{"compound": "barium manganese fluoride (BaMnF6)", "space_group": "R-3m", "method": "r2SCAN+U", "remark": "the magnetic order is undecided", "magnetic moment [μB/atom]": 0.4}
{"compound": "Ba3InO4Cl", "space_group": "P-43m", "method": "r2SCANh", "magnetic moment [μB/atom]": 0.0}
{"compound": "lanthanum rhenium oxide (La5Re2O11)", "space_group": "P1", "method": "DFT (r2SCAN)", "magnetic moment [μB/atom]": 0.0}
{"compound": "CaFe2O4-type BaDy2O4", "method": "DFT (r2SCAN)", "remark": "4f moments left out", "magnetic moment [μB/atom]": 0.0}
{"compound": "Rb2NaReO5", "space_group": "I4mm", "method": "DFT (r2SCAN)", "magnetic moment [μB/atom]": 0.0}
{"compound": "NaGa(CO3)(OH)2", "space_group": "Imma", "method": "r2SCAN+rVV10", "magnetic moment [μB/atom]": 0.0}
{"compound": "RbCr2NS2", "space_group": "P4/mmm", "method": "DFT (r2SCAN)", "magnetic moment [μB/atom]": 0.0}
{"compound": "β-lithium boron nitride", "method": "DFT (r2SCAN)", "magnetic moment [μB/atom]": 0.0}